We ran r2SCAN on Bi$_2$BrLuO$_4$ (P4/mmm) (at 300 K) and found that its frequency below which heat is carried in 100 nm grains (50%) is 71 cm-1 and its frequency below which heat is carried in 100 nm grains (90%) is 325 cm-1. When CuInSTe (I2$_1$2$_1$2$_1$) (at 300 K) is calculated with r2SCAN+rVV10, the frequency below which heat is carried in 100 nm grains (50%) is 41 cm-1 and the frequency below which heat is carried in 100 nm grains (90%) is 81 cm-1. We ran r2SCAN on olivine magnesium orthogermanate (at 600 K) and found that its frequency below which heat is carried in 100 nm grains (50%) is 100 cm-1 and its frequency below which heat is carried in 100 nm grains (90%) is 248 cm-1. When BaP (barium phosphide) (P$\bar{6}$2m) (at 300 K) is calculated with r2SCAN+rVV10, the frequency below which heat is carried in 100 nm grains (50%) is 46 cm-1 and the frequency below which heat is carried in 100 nm grains (90%) is 103 cm-1. We ran r2SCAN+U on Y3CrO6 (R-3) (at 300 K) and found that its frequency below which heat is carried in 100 nm grains (50%) is 91 cm-1 and its frequency below which heat is carried in 100 nm grains (90%) is 208 cm-1. When CoFeAlO4 (P4122) (at 600 K) is calculated with r2SCAN+U, the frequency below which heat is carried in 100 nm grains (50%) is 89 cm-1 and the frequency below which heat is carried in 100 nm grains (90%) is 213 cm-1. We ran r2SCAN on ScRhF$_6$ (scandium rhodium fluoride) (R$\bar{3}$) (at 300 K) and found that its frequency below which heat is carried in 100 nm grains (50%) is 80 cm-1 and its frequency below which heat is carried in 100 nm grains (90%) is 290 cm-1. When AgIn$_5$S$_4$Se$_4$ (P$\bar{4}$2m) (at 600 K) is calculated with r2SCAN+rVV10, the frequency below which heat is carried in 100 nm grains (50%) is 35 cm-1 and the frequency below which heat is carried in 100 nm grains (90%) is 80 cm-1. We ran r2SCAN+rVV10 on AgIn$_4$SbSe$_8$ (R3m) (at 300 K) and found that its frequency below which heat is carried in 100 nm grains (50%) is 27 cm-1 and its frequency below which heat is carried in 100 nm grains (90%) is 91 cm-1. We ran r2SCAN on Na2Ba2UO2S4 (P-1) (at 300 K) and found that its frequency below which heat is carried in 100 nm grains (50%) is 42 cm-1 and its frequency below which heat is carried in 100 nm grains (90%) is 300 cm-1. When Sr$_2$CaSe$_3$ (strontium calcium selenide) (P$\bar{3}$m1) (at 300 K) is calculated with r2SCAN+rVV10, the frequency below which heat is carried in 100 nm grains (50%) is 84 cm-1 and the frequency below which heat is carried in 100 nm grains (90%) is 132 cm-1. When AuSc3O6 (P-1) (at 300 K) is calculated with r2SCAN, the frequency below which heat is carried in 100 nm grains (50%) is 96 cm-1 and the frequency below which heat is carried in 100 nm grains (90%) is 344 cm-1. We ran r2SCAN+rVV10 on AlPSe4 (I222) (at 300 K) and found that its frequency below which heat is carried in 100 nm grains (50%) is 81 cm-1 and its frequency below which heat is carried in 100 nm grains (90%) is 188 cm-1. We ran r2SCAN+U on CoTiF$_6$ (cobalt titanium fluoride) (R$\bar{3}$) (at 600 K) and found that its frequency below which heat is carried in 100 nm grains (50%) is 73 cm-1 and its frequency below which heat is carried in 100 nm grains (90%) is 339 cm-1. When K3BS3 (P21/c) (at 300 K) is calculated with r2SCAN+rVV10, the frequency below which heat is carried in 100 nm grains (50%) is 39 cm-1 and the frequency below which heat is carried in 100 nm grains (90%) is 129 cm-1. When Gd$_5$Y$_3$O$_{12}$ (gadolinium yttrium oxide) (I2$_1$2$_1$2$_1$) (at 300 K) is calculated with r2SCAN, the frequency below which heat is carried in 100 nm grains (50%) is 67 cm-1 and the frequency below which heat is carried in 100 nm grains (90%) is 130 cm-1. We ran r2SCAN on AuGaO$_2$ (gold gallium oxide) (R$\bar{3}$m) (at 600 K) and found that its frequency below which heat is carried in 100 nm grains (50%) is 100 cm-1 and its frequency below which heat is carried in 100 nm grains (90%) is 300 cm-1. When CaMo$_2$O$_4$ (calcium molybdenum oxide) (Pmmn) (at 300 K) is calculated with r2SCAN+U, the frequency below which heat is carried in 100 nm grains (50%) is 90 cm-1 and the frequency below which heat is carried in 100 nm grains (90%) is 191 cm-1. When AlMgNO (Pca2$_1$) (at 600 K) is calculated with r2SCAN, the frequency below which heat is carried in 100 nm grains (50%) is 196 cm-1 and the frequency below which heat is carried in 100 nm grains (90%) is 398 cm-1. We ran r2SCAN+U on SrFe2(SeO3)4 (P2/m) (at 300 K) and found that its frequency below which heat is carried in 100 nm grains (50%) is 59 cm-1 and its frequency below which heat is carried in 100 nm grains (90%) is 209 cm-1. When Sr$_3$In$_2$P$_4$ (strontium indium phosphide) (Pnnm) (at 600 K) is calculated with r2SCAN+rVV10, the frequency below which heat is carried in 100 nm grains (50%) is 51 cm-1 and the frequency below which heat is carried in 100 nm grains (90%) is 128 cm-1. When FMnO (P4$_1$2$_1$2) (at 300 K) is calculated with r2SCAN+U, the frequency below which heat is carried in 100 nm grains (50%) is 117 cm-1 and the frequency below which heat is carried in 100 nm grains (90%) is 253 cm-1. We ran r2SCAN+U on MgMn$_3$O$_7$ (magnesium manganese oxide) (R$\bar{3}$) (at 300 K) and found that its frequency below which heat is carried in 100 nm grains (50%) is 96 cm-1 and its frequency below which heat is carried in 100 nm grains (90%) is 253 cm-1. When HfCoAs (hafnium cobalt arsenide) (F$\bar{4}$3m) (at 600 K) is calculated with r2SCAN, the frequency below which heat is carried in 100 nm grains (50%) is 83 cm-1 and the frequency below which heat is carried in 100 nm grains (90%) is 201 cm-1.